{"formula": "In₂AuPd", "sg": "P3̄m1, No. 164", "case": "(101̄1) facet, half a plane of Pd termination above In", "xc": "r²SCAN", "outer atoms move out from slab middle (Pd) [Å]": -0.30}
{"formula": "BaCo2V2O8", "sg": "I41/acd", "case": "(110) surface, ending in half a plane of Ba2Co2 over 2 O, from the bulk band edges", "xc": "r²SCAN+U", "electron affinity [eV]": 2.6}